With HSE, we obtain for Fe1 H2 Ti2 (space group I4/mmm) a minimum optical phonon frequency ω_min at the Γ point (imaginary modes negative) of 194.9 1/cm.
Calculations on fluorite calcium fluoride with r²SCAN yield a minimum optical phonon frequency ω_min at the Γ point (imaginary modes negative) of 262.1 1/cm.
With GGA-PBEsol, we obtain for Cd3 Se2 Te1 (space group Imm2) a minimum optical phonon frequency ω_min at the Γ point (imaginary modes negative) of 35.59 1/cm.
With PET-OMat-S (machine-learned potential), we obtain for Al1 Pt1 Rh1 Ti1 (space group I-4m2) a minimum optical phonon frequency ω_min at the Γ point (imaginary modes negative) of 86.76 1/cm.
Calculations on Fe1 Ni7 (space group Fm-3m) with EAM (force field) yield a minimum optical phonon frequency ω_min at the Γ point (imaginary modes negative) of 127.2 1/cm.
With PET-OMAD-S (machine-learned potential), we obtain for Nb2 Rh1 V1 (space group P4/mmm) (ε_biax = +4.5% in the (001) plane, all other strains zero) a minimum optical phonon frequency ω_min at the Γ point (imaginary modes negative) of 96.92 1/cm.
Calculations on Ti2CrMn2Fe (space group C2/m) with MACE-MPA-0 (machine-learned potential) yield a minimum optical phonon frequency ω_min at the Γ point (imaginary modes negative) of 120.6 1/cm.
With PET-MAD-S 1.6 (machine-learned potential), we obtain for BeZn5S4Te2 (space group P3m1) a minimum optical phonon frequency ω_min at the Γ point (imaginary modes negative) of 36.34 1/cm, a directionally averaged lattice thermal conductivity κL at 300 K of 15.35 W m⁻¹ K⁻¹, a κ_lat ⊥ c at 300 K of 17.27 W m⁻¹ K⁻¹, a lattice thermal conductivity parallel to c (300 K) of 11.51 W m⁻¹ K⁻¹ and an orientation-averaged phonon thermal conductivity at 300 K for isotopically pure material of 16.25 W m⁻¹ K⁻¹.
With PBEsol+U, we obtain for Be1 Pb1 S2 (space group Pmc21) a minimum optical phonon frequency ω_min at the Γ point (imaginary modes negative) of 36.86 1/cm.
Calculations on Hf2GaBi3 (space group P-4m2) (-1.5% biaxial strain in the (001) plane) with GGA-PBEsol yield a minimum optical phonon frequency ω_min at the Γ point (imaginary modes negative) of 62.63 1/cm.
With r²SCAN, we obtain for B1 Ga1 P1 Sb1 (space group I212121) a minimum optical phonon frequency ω_min at the Γ point (imaginary modes negative) of 100.1 1/cm.
With LDA, we obtain for Ag1 Pd2 V1 (space group P4/mmm) a minimum optical phonon frequency ω_min at the Γ point (imaginary modes negative) of 101.7 1/cm.